{"formula": "gas-phase ion-pair formation e⁻ + P(NMe2) → P⁻ + NMe2⁺ (rearranged) + e⁻", "xc": "r2SCAN-D4//ωB97X-D3(BJ)", "remark": "not checked against measurements", "thermodynamic energy threshold E_thr at 0 K [eV]": 7.89}
{"formula": "the gas-phase ion-pair formation e⁻ + GeH(OMe)3 → Ge(OMe)3⁺ + H⁻ + e⁻", "xc": "CCSD(T)//ωB97X-D3(BJ)", "remark": "not checked against measurements", "thermodynamic energy threshold E_thr at 0 K [eV]": 9.82}
{"formula": "the gas-phase dissociative electron attachment e⁻ + GaBr3(SMe2) → GaBr2(SMe2)⁻ + Br", "xc": "CCSD(T)//ωB97X-D3(BJ)", "remark": "not checked against measurements", "thermodynamic energy threshold E_thr at 0 K [eV]": 1.14}
{"formula": "gas-phase ion-pair formation e⁻ + SbMe2(OSiMe3) → SbMe2⁺ + OSiMe3⁻ + e⁻", "xc": "CCSD(T)//ωB97X-D3(BJ)", "remark": "not checked against measurements", "thermodynamic energy threshold E_thr at 0 K [eV]": 8.28}